Crystal	Symmetry	Functional	Directionally averaged electron mobility at 300 K [cm²/(V s)]	μ_e in the basal plane at 300 K [cm²/(V s)]	Electron mobility along the c axis at 300 K [cm²/(V s)]	300 K electron mobility averaged within the strain plane [cm²/(V s)]	out-of-plane component of the electron mobility μ_n under in-plane strain (300 K) [cm²/(V s)]	μ_p at 300 K (isotropic average) [cm²/(V s)]	observed
wurtzite ZnS	P63mc	PBEsol on HSE06 bands with spin–orbit coupling	457.6	451.1	470.5	451.1	470.5	40.90	ZnS (phase not stated): electron mobility = 165 cm²/(V s) (300 K, drift mobility), hole mobility = 10 cm²/(V s) (single crystal, 300 K); ZnS (wurtzite, P63mc): electron mobility = 165 cm²/(V s) (along c, drift mobility); ZnS (α, wurtzite, P63mc): electron mobility = 165 cm²/(V s) (in the basal plane)